Calculated properties

Within HSE06 on r2SCAN geometries, an O atom (bonded to 1 In, 1 Ga and 1 Zn; 3.99 Å from the defect) at an O vacancy holding one H (charge -1; as H on metal; the missing O was bonded to 2 In and 1 Ga; nearest metals Ga at 1.6 Å, In at 2.1 Å, In at 2.7 Å, Ga at 3.5 Å and Ga at 3.6 Å) in amorphous InGaZnO4 quenched at 270 K/ps (remark: such values missed their lab check; a learned potential made the glass; it may ionize in a larger cell; metals trap two of the electrons, and in HSE06 such forms are almost never as stable as charge +1) is found to have a NQCC C_Q for ¹⁷O of 5.03 MHz.